With mBJ, we obtain for La4PtO8 (Cmmm) (remark: doubtful) a CBM effective mass of 1.23 m_e. With LDA, we obtain for Cl5 Cs2 In1 (P4/mmm, #123) a CBM effective mass of 1.05 m_e. Calculations on C$_{6}$H$_{4}$IN$_{3}$ (Fdd2, #43) with TASK (remark: doubtful) yield a CBM effective mass of 1.33 m_e. With r2SCAN, we obtain for Mg1 O6 Sr1 Ta1 Y1 (F$\bar{4}$3m, #216) (remark: doubtful: two programs disagree under PBEsol) a CBM effective mass of 0.93 m_e. With PBEsol, we obtain for Cd3 Pb2 Se4 Te1 (R3m, #160) (remark: doubtful: the gap is so narrow that the bands may be inverted) a CBM effective mass of 0.18 m_e. With PBEsol+D3, we obtain for RbAlSe2O8 (P-3m1) a CBM effective mass of 0.47 m_e. With GFN1-xTB (tight binding), we obtain for S3 Zr1 (P2$_{1}$/m, #11) (remark: doubtful: it relaxed to a cell whose proportions differ from the given one's by over 8%) a CBM effective mass of 0.88 m_e. With r2SCAN+D3(BJ), we obtain for C$_{16}$H$_{48}$Ge$_{4}$Ga$_{2}$P$_{2}$ (P$\bar{1}$, #2) (remark: doubtful) a CBM effective mass of 0.51 m_e. Calculations on Li1 Lu1 Ni1 Pb1 (F$\bar{4}$3m, #216) with EV93 yield a CBM effective mass of 0.61 m_e. With r2SCAN+D3(BJ), we obtain for C7H5IO2 (P21) a CBM effective mass of 4.13 m_e. Calculations on CdH2F4 (Fddd) with PBEsol yield a CBM effective mass of 0.48 m_e. Calculations on Ga2AlP3 (Cm) with mBJ (remark: doubtful) yield a CBM effective mass of 0.33 m_e.